| formula | symmetry | case | method | remark | result |
|---|---|---|---|---|---|
| Zr₈ON₈ | R3m | - | r2SCAN | - | ρ 6.92 g/cc; signed distance to the hull of all other phases (positive above) 71 meV atom⁻¹; E_coh per atom 7.11 eV per atom; density of states at the Fermi energy 0.18 per eV per atom |
| Sc4HfSiO4(AsO4)4 | Imma | (011) surface | r2SCAN | - | surface energy γ 0.9 J/m^2 |
| YCu31O48 | R3 | - | r²SCAN+U | - | atomic volume 10 Å³ per atom |
| (101̄8) Ga₂GeTe₂ surface | P3m1 | - | r²SCAN+rVV10 | may be polar | surface energy γ 0.6 J/m^2 |
| Na₂VCl₆ | P3̄ | - | r²SCAN+rVV10 | - | bulk modulus 11 GPa |
| Mn₉Al | R3̄m | - | r2SCAN | - | ρ 5.86 g/cc; signed distance to the hull of all other phases (positive above) 8 meV atom⁻¹; E_coh per atom 3.33 eV per atom; density of states at the Fermi energy 0.69 per eV per atom |
| HfMo₆S₈ | R3̄ | - | r2SCAN | - | shear modulus 52 GPa; modulus of elasticity in tension 137 GPa |
| HgP₂ | P6₃/mmc | - | HSE06 | - | calculated band gap E_g 0.3 eV |
| In₈Ga₆AlMoF₃₂ | P2/m | - | r2SCAN | the magnetic order is undecided | total magnetic moment per atom 0.1 Bohr magnetons per atom |
| (112̄1) Pt₂Ge surface | P6₃/mmc | - | r2SCAN | - | E_vac − E_F 5.1 eV |
| ScHfAsP | P4/nmm | - | r²SCAN+rVV10 | - | ρ 7.25 g/cc; signed distance to the hull of all other phases (positive above) 40 meV atom⁻¹; E_coh per atom 5.87 eV per atom; density of states at the Fermi energy 0.26 per eV per atom |
| Li2Ni4O5 | P-3m1 | - | r²SCAN+U+rVV10 | - | ρ 5.73 g/cc; signed distance to the hull of all other phases (positive above) 15 meV atom⁻¹ |
| (100) TiGe₃O₈ surface | C2/m | - | r2SCAN | - | surface energy γ 1.1 J/m^2 |
| Cs₃Pt₆Sn₂Ge₄ | Fmmm | - | r2SCAN | - | atomic volume 28 Å³ per atom |
| Rb2Ca7 | P-3m1 | - | r²SCAN+rVV10 | - | atomic volume 49 Å³ per atom |
| Nb₄Pb₂C₃ | P3̄m1 | - | r²SCAN+rVV10 | - | total magnetic moment per atom 0.0 Bohr magnetons per atom |